DFT results

r2SCAN predicts that Mn on the Ce site in ceria (CeO₂) (Fm3̄m, cubic) has a local moment on the Mn atom (charge -1, in its PAW sphere) of 3.62 μB.